Computed values

Sm2Co17H3 (R-3m) by DFT (r2SCAN) → volume 11 Å^3/atom
Y2RhAgAl4 (Amm2) by DFT (r2SCAN) → volume 19 Å^3/atom
Ag1 Rh2 Zr1 (P4/mmm, #123) by DFT (r2SCAN) → volume 16 Å^3/atom
Mg5 Y1 (P6̄2m, #189) by DFT (r2SCAN) → volume 24 Å^3/atom
Al7 Ti6 (R3̄m, #166) by DFT (r2SCAN) → volume 16 Å^3/atom
CaCu2SiS4 (I-42m) by DFT (r2SCAN) → volume 20 Å^3/atom
Bi2 Na8 Se1 (Immm, #71) by r²SCAN+rVV10 → volume 27 Å^3/atom
HfZr5N3 (Cmmm) by DFT (r2SCAN) → volume 16 Å^3/atom
F8 Mg2 Sn1 Zn1 (Cmmm, #65) by DFT (r2SCAN) → volume 13 Å^3/atom
NiMnTeS (R3m) by r²SCAN+rVV10 → volume 21 Å^3/atom
Cu1 La2 O6 Pt1 (C2/m, #12) by r²SCAN+U → volume 13 Å^3/atom
Li5 P3 Th1 (Cmcm, #63) by DFT (r2SCAN) → volume 17 Å^3/atom
Y2P (R-3m) by r²SCAN+rVV10 → volume 27 Å^3/atom
Cd3 In2 Se6 (R3, #146) by r²SCAN+rVV10 → volume 29 Å^3/atom
Tc2 Tm1 (P6₃/mmc, #194) by DFT (r2SCAN) → volume 18 Å^3/atom
Ag1 Mg1 Sn1 (F4̄3m, #216) by DFT (r2SCAN) → volume 23 Å^3/atom